First-principles data

According to HSE12s, Al4CoCu2Pt (space group I4/mmm) (remark: doubtful: it includes the strain energy of another functional's geometry) has an enthalpy of mixing ΔH_mix from the Im-3m end members PtCu3Al4 and PtCo3Al4 of 145.6 meV atom⁻¹.